According to PBE0@PBE, GeSnO4 [F-43m] has a calculated lowest direct band-gap energy E_dir of 4.738 eV.

According to PET-MAD-S 1.6+D3(BJ) (machine-learned potential), Mg2Ge [Fm-3m] (on the lattice of Mg2Sn) has a G_VRH of 29.33 GPa, an isotropic Young's modulus in the Voigt–Reuss–Hill (VRH) scheme of 64.97 GPa, a single-crystal elastic constant C11 of 76.05 GPa, a single-crystal elastic constant C12 of 3.37 GPa, a single-crystal elastic constant C44 of 25.41 GPa and a Hill-averaged Poisson ratio of 0.108. Experimentally, unstrained Mg2Ge (Fm-3m) has a shear modulus of 46.8 GPa (Voigt average from measured stiffnesses), a C11 of 118 GPa (single crystal, 298 K, adiabatic), a C12 of 23 GPa and a C44 of 47 GPa (single crystal, 298 K, adiabatic).

According to PET-OMat-S (machine-learned potential), monoclinic HfWO5 [Pm, no. 6] (-3% (010) biaxial strain) has a V/N of 13.5 A^3/atom.

At the PBEsol level, tetragonal zirconium titanate [P-4m2, no. 115] (under 5 GPa pressure) (remark: doubtful) shows a hole conductivity effective mass (directional harmonic mean) of 1.504 m0.